c-indium oxide, Sn_{In}–V_{O}, on In bonded to 6 O at 2.19 Å on average, magnetization 0 μB per cell at charge +3 and 1 μB per cell at charge +2 by HISS (remark: one charge is never the lowest (negative U); the pair isn't bound at some charges; the host also self-traps holes; such values missed their lab check) => vertical emission energy if radiative (hole capture at charge +2) 2.09 eV
monoclinic hafnium oxide (#14), C_{O}–Sn_{Hf}, O site in a shell of 3 Hf, mean radius 2.08 Å, charge states +2 and +1 with net moments of 0 μB and 1 μB respectively, the +2 state being metastable by HISS (remark: a lower electronic state was found; one charge is never the lowest (negative U); such values missed their lab check) => vertical emission energy if radiative (electron capture at charge +2) 2.36 eV, vertical photoionization energy (electron release from charge +1) 5.17 eV
alpha-Al2O3 (R-3c), Ta on Al's site, net spin 1 μB at charge +1 and 2 μB at charge 0 by HISS (remark: such values missed their lab check) => vertical emission energy if radiative (electron capture at charge +1) 2.08 eV, vertical photoionization energy (electron release from charge 0) 4.53 eV, vertical emission energy if radiative (hole capture at charge 0) 4.91 eV, vertical photoionization energy (hole release from charge +1) 7.36 eV
anatase titanium dioxide (#141), Sc_{Ti} center, net magnetization 1 μB (q = 0), 0 μB (q = -1) by r²SCAN (remark: the same atoms are lower as another defect; such energies were too low in their lab check) => vertical emission energy if radiative (electron capture at charge 0) 1.27 eV
antiferrodistortive strontium titanate, Cd_{Ti} center, net spin moment: 1 μB for charge +1, 0 μB for charge 0, metastable defect configuration for charge 0 by DD-r2SCAN (remark: depends on the cell's size; may include a distortion of the host itself; such values missed their lab check) => vertical emission energy if radiative (electron capture at charge +1) 1.53 eV, vertical photoionization energy (hole release from charge +1) 2.22 eV
diamond cubic Si (Fd-3m), Zn on Si's site next to interstitial Cr, net spin 3 μB at charge +1 and 4 μB at charge 0 by r²SCAN (remark: such energies were too low in their lab check) => vertical emission energy if radiative (electron capture at charge +1) 0.42 eV, vertical photoionization energy (electron release from charge 0) 0.55 eV, vertical emission energy if radiative (hole capture at charge 0) 0.22 eV, vertical photoionization energy (hole release from charge +1) 0.36 eV
beta-silicon nitride, C_{Si}–V_{N}, N site in a shell of 3 Si, mean radius 1.74 Å, charge states -2 and -3 with net moments of 1 μB and 0 μB respectively, the -2 state being metastable by HISS (remark: it has rearranged away from the named sites; the same atoms are lower as another defect; such values missed their lab check) => vertical emission energy if radiative (electron capture at charge -2) 1.20 eV, vertical photoionization energy (electron release from charge -3) 3.74 eV, vertical emission energy if radiative (hole capture at charge -3) 2.88 eV, vertical photoionization energy (hole release from charge -2) 5.43 eV
cubic yttrium oxide (#206), Al_{Y} center, on Y bonded to 6 O at 2.28 Å on average, magnetization 2 μB per cell at charge +2 and 1 μB per cell at charge +1 by DD-r2SCAN (remark: such values missed their lab check) => vertical emission energy if radiative (electron capture at charge +2) 4.06 eV, vertical photoionization energy (electron release from charge +1) 6.69 eV
3C-silicon carbide, Mg_{Si} center, net magnetization 2 μB (q = 0), 1 μB (q = -1) by DD-r2SCAN (remark: such values missed their lab check) => vertical emission energy if radiative (electron capture at charge 0) 1.29 eV, vertical photoionization energy (electron release from charge -1) 1.98 eV, vertical emission energy if radiative (hole capture at charge -1) 0.62 eV, vertical photoionization energy (hole release from charge 0) 1.31 eV
monoclinic zirconia, Sb_{Zr} center, net magnetization 0 μB (q = +1), 1 μB (q = 0) by r²SCAN (remark: one charge is never the lowest (negative U); the host also self-traps holes; such energies were too low in their lab check) => vertical emission energy if radiative (hole capture at charge 0) 1.49 eV, vertical photoionization energy (hole release from charge +1) 3.96 eV
cubic diamond (carbon), V_{C}–H_{i}, net magnetization 0 μB (q = +1), 1 μB (q = 0) by DD-r2SCAN (remark: may be a broken-symmetry spin state; such values missed their lab check) => vertical emission energy if radiative (electron capture at charge +1) 4.97 eV, vertical photoionization energy (electron release from charge 0) 5.25 eV, vertical emission energy if radiative (hole capture at charge 0) 0.33 eV, vertical photoionization energy (hole release from charge +1) 0.62 eV
wurtzite gallium nitride, Ge_{Ga}–Li_{Ga}, net magnetization 1 μB (q = 0), 0 μB (q = -1) by HSE (remark: such energies were too low in their lab check) => vertical emission energy if radiative (electron capture at charge 0) 1.60 eV, vertical photoionization energy (electron release from charge -1) 3.00 eV, vertical emission energy if radiative (hole capture at charge -1) 0.22 eV, vertical photoionization energy (hole release from charge 0) 1.61 eV
periclase (magnesium oxide), Pt_{Mg} center, net magnetization 2 μB (q = 0), 1 μB (q = -1) by DD-r2SCAN (remark: such values missed their lab check) => vertical emission energy if radiative (electron capture at charge 0) 1.00 eV, vertical photoionization energy (electron release from charge -1) 4.16 eV, vertical emission energy if radiative (hole capture at charge -1) 4.47 eV, vertical photoionization energy (hole release from charge 0) 7.63 eV
wurtzite aluminum nitride, K_{Al} center, net magnetization 0 μB (q = +2), 1 μB (q = +1) by HSE (remark: the spin is unsure; may be a broken-symmetry spin state; such energies were too low in their lab check) => vertical emission energy if radiative (electron capture at charge +2) 4.27 eV, vertical photoionization energy (hole release from charge +2) 1.33 eV
ordered Hf0.5Zr0.5O2 (#7), N_{O} center, O site, 2 Hf + 1 Zr neighbours at a mean 2.11 Å, net moment 1 μB at charge 0 and 0 μB at charge -1, metastable form at charge -1 by DD-r2SCAN (remark: one charge is never the lowest (negative U); such values missed their lab check) => vertical emission energy if radiative (electron capture at charge 0) 2.34 eV, vertical photoionization energy (electron release from charge -1) 4.87 eV
zinc-blende gallium arsenide (#216), Ir_{Ga} center, net magnetization 0 μB (q = +2), 1 μB (q = +1) by r²SCAN (remark: such energies were too low in their lab check) => vertical emission energy if radiative (electron capture at charge +2) 0.80 eV, vertical photoionization energy (hole release from charge +2) 0.15 eV